crystal & space group & case & method & remark & Zn–N nearest-neighbour bond length for charge 0 [Å] & off-centre displacement of the Zn atom at charge 0 [Å] & Zn–N nearest-neighbour bond length for charge -1 [Å] & off-centre displacement of the Zn atom at charge -1 [Å] & Zn–N nearest-neighbour bond length for charge -2 [Å] & off-centre displacement of the Zn atom at charge -2 [Å] \\
\hline
silicon carbodiimide nitride (Si2CN4) & Aea2, orthorhombic & Zn dopant on a Si site & DD-RSH-CAM & this charge state isn't settled & 1.91 & 0.21 & 1.93 & 0.08 & 1.94 & 0.18 \\